DFT (PBE) gives HfScN₂ (P4/mmm) (remark: doubtful: it includes the strain energy of another functional's geometry) a ΔE_mix vs. Fm-3m HfN and Fm-3m ScN of -85.99 meV per atom.